* magnesium manganese selenide (MgMn2Se3) (Cmcm): GGA-PBEsol electron effective mass m* 0.70 m0
* scandium indium aluminum nitride (Sc2In2Al3N7) (R3m), biaxial ε∥ = -2%, (0001) plane: GGA-PBEsol electron effective mass m* 0.49 m0
* indium aluminum oxide (InAl3O6) (C2/m): DFT-LDA electron effective mass m* 0.36 m0
* Ga5AlP6 (C222), +2.4% biaxial strain in the (001) plane, other dimensions held: PBEsol+D3(BJ) electron effective mass m* 0.31 m0
* TaNbO5 (I4mm), at 2 GPa: WC electron effective mass m* 0.37 m0
* lithium hafnium oxide (Li8HfO6) (R-3): PBE+U (remark: doubtful) electron effective mass m* 0.60 m0
* ZnAl2SiO6 (P-3m1), P = 4.5 GPa: DFT-LDA electron effective mass m* 0.45 m0
* tungsten molybdenum selenide (W3MoSe8) (Pmm2), under uniaxial strain of +3% in the [010] direction: GFN1-xTB (tight binding) electron effective mass m* 0.74 m0
* Sc2InAlN4 (Cmmm), +1% uniaxial strain along [100]: GGA-PBE (remark: doubtful) electron effective mass m* 0.27 m0
* SnSiO4 (Ima2): r²SCAN electron effective mass m* 0.75 m0
* niobium molybdenum rhenium sulfide (NbMo2ReS8), two-dimensional (2D) nanosheet, +3% in-plane biaxial strain: GGA-PBEsol (remark: doubtful) electron effective mass m* 0.95 m0
* GeZr2TiO8 (C2/m): GGA-PBEsol electron effective mass m* 0.71 m0